Computed values

According to r2SCAN, AgAuBi (P4/nmm) has an atomic volume of 22.1 A^3/atom.